Calculated properties

At the LDA level, orthorhombic GaNb (space group Cmcm) (-0.5% (010) biaxial strain) (remark: doubtful: the average over energy may be far from the value at the Fermi level itself, and can even change the other way) shows a near-Fermi-level density of states (DOS, window half-width ≈ 0.2 eV) of 0.258 states/eV per atom. At the HSE03+SOC level, cubic Ru3ZrB (space group Pm-3m) shows a near-Fermi-level density of states (DOS, window half-width ≈ 0.2 eV) of 0.324 states/eV per atom. According to BEEF-vdW, tetragonal TaGeSi (space group I4mm) has a near-Fermi-level density of states (DOS, window half-width ≈ 0.2 eV) of 0.283 states/eV per atom and an average Fermi velocity of 7.648 10⁵ m/s. At the r2SCAN-L level, trigonal ordered Zr0.5Ti0.5C (space group P-3m1) shows a near-Fermi-level density of states (DOS, window half-width ≈ 0.2 eV) of 0.163 states/eV per atom. At the WC level, tetragonal Ga2ZnMgSr (space group I-4m2) shows a near-Fermi-level density of states (DOS, window half-width ≈ 0.2 eV) of 0.428 states/eV per atom. According to PBEsol, cubic TaZr3N (space group Pm-3m) (using the Ti3TaN cell parameters) has a near-Fermi-level density of states (DOS, window half-width ≈ 0.2 eV) of 0.486 states/eV per atom, an unscreened plasma energy averaged over polarisation directions of 5.803 eV and a ρ × λ (directional average) of 9.219 10⁻¹⁶ Ω m². According to HSE06, cubic Ni3Si (trinickel silicide) (space group Pm-3m) (+6.75% shear deformation between [110] and [001]) has a near-Fermi-level density of states (DOS, window half-width ≈ 0.2 eV) of 0.339 states/eV per atom, an average Fermi velocity of 1.991 10⁵ m/s, a strain energy per atom of 20.23 meV/atom and a shearing stress (τ) of 9.275 GPa. At the HSE06 level, cubic Al2PdPt (space group Fm-3m) shows a near-Fermi-level density of states (DOS, window half-width ≈ 0.2 eV) of 0.261 states/eV per atom and an average Fermi velocity of 12.24 10⁵ m/s. According to OFR2, rhombohedral HfLa4 (space group R-3m) (at a pressure of 2 GPa) has a near-Fermi-level density of states (DOS, window half-width ≈ 0.2 eV) of 1.391 states/eV per atom. At the r²SCAN level, VPd2 (space group Immm) (-2.4% uniaxial strain along [001]) shows a near-Fermi-level density of states (DOS, window half-width ≈ 0.2 eV) of 0.806 states/eV per atom, an average Fermi velocity of 4.215 10⁵ m/s, a strain energy per atom of 5.056 meV/atom and a σ (uniaxial, tension positive) of -4.974 GPa. According to r²SCAN, hexagonal magnesium diboride (uniaxial [11-20] strain of -1.5%) has a near-Fermi-level density of states (DOS, window half-width ≈ 0.2 eV) of 0.215 states/eV per atom, an average Fermi velocity of 8.793 10⁵ m/s, a strain energy per atom of 2.896 meV/atom and a σ (uniaxial, tension positive) of -6.594 GPa. At the optB88-vdW level, tetragonal SnPt2Rh (space group P4/mmm) shows a near-Fermi-level density of states (DOS, window half-width ≈ 0.2 eV) of 0.703 states/eV per atom and an average Fermi velocity of 2.814 10⁵ m/s. According to LDA, trigonal Pd2LaBaSb2 (space group P-3m1) has a near-Fermi-level density of states (DOS, window half-width ≈ 0.2 eV) of 0.444 states/eV per atom. At the PBEsol level, rhombohedral Ta2NbC2 (space group R-3m) shows a near-Fermi-level density of states (DOS, window half-width ≈ 0.2 eV) of 0.322 states/eV per atom, a G_Hill of 169.5 GPa, an E_VRH of 423.3 GPa, an elastic stiffness coefficient c11 of 519.6 GPa, an elastic stiffness coefficient c12 of 123.7 GPa and an elastic stiffness coefficient c13 of 182.7 GPa. At the PBEsol level, hexagonal SnInCu (space group P63mc) shows a near-Fermi-level density of states (DOS, window half-width ≈ 0.2 eV) of 0.424 states/eV per atom, an unscreened plasma energy averaged over polarisation directions of 7.553 eV, an ω_p (basal plane) of 7.676 eV, an ω_p ∥ c of 7.300 eV, a ρ × λ (directional average) of 9.352 10⁻¹⁶ Ω m² and a basal-plane ρλ of 9.310 10⁻¹⁶ Ω m². According to PBEsol, tetragonal ordered Hf0.5Ti1.5CN (space group I4/mmm) has a near-Fermi-level density of states (DOS, window half-width ≈ 0.2 eV) of 0.316 states/eV per atom, a G_Hill of 202.0 GPa, an E_VRH of 486.4 GPa, an elastic stiffness coefficient c11 of 565.5 GPa, an elastic stiffness coefficient c12 of 118.6 GPa and an elastic stiffness coefficient c13 of 120.2 GPa. According to HSE06, VMnGa (space group I4mm) (+1.5% uniaxial strain along [001]) has a near-Fermi-level density of states (DOS, window half-width ≈ 0.2 eV) of 0.550 states/eV per atom, an average Fermi velocity of 4.259 10⁵ m/s, a strain energy per atom of 1.653 meV/atom and a σ (uniaxial, tension positive) of 2.530 GPa. According to HSE06, tetragonal Zn4Pt2Rh (space group I4/mmm) (remark: doubtful) has a near-Fermi-level density of states (DOS, window half-width ≈ 0.2 eV) of 0.268 states/eV per atom. At the rev-vdW-DF2 level, cubic Mo3Ta (space group Fm-3m) shows a near-Fermi-level density of states (DOS, window half-width ≈ 0.2 eV) of 0.503 states/eV per atom and an average Fermi velocity of 6.812 10⁵ m/s. According to optB86b-vdW, trigonal Mo4NbZr (space group P-3m1) has a near-Fermi-level density of states (DOS, window half-width ≈ 0.2 eV) of 0.670 states/eV per atom. According to LDA, Au2AgCuIn2 (space group P-4m2) has a near-Fermi-level density of states (DOS, window half-width ≈ 0.2 eV) of 0.377 states/eV per atom. At the LDA level, monoclinic Ru3Co (space group C2/m) shows a near-Fermi-level density of states (DOS, window half-width ≈ 0.2 eV) of 1.160 states/eV per atom and an average Fermi velocity of 4.371 10⁵ m/s. At the r²SCAN level, LuAuGe (space group P63mc) (+2% uniaxial strain along [1-100], other dimensions held) (remark: doubtful: the average over energy may be far from the value at the Fermi level itself, and can even change the other way) shows a near-Fermi-level density of states (DOS, window half-width ≈ 0.2 eV) of 0.163 states/eV per atom. At the r²SCAN level, cubic Ru3W (space group Pm-3m) shows a near-Fermi-level density of states (DOS, window half-width ≈ 0.2 eV) of 0.850 states/eV per atom, an average Fermi velocity of 5.121 10⁵ m/s, an unscreened plasma energy averaged over polarisation directions of 7.639 eV, a ρ × λ (directional average) of 5.617 10⁻¹⁶ Ω m² and a total energy with respect to the P63/mmc structure of 40.02 meV/atom.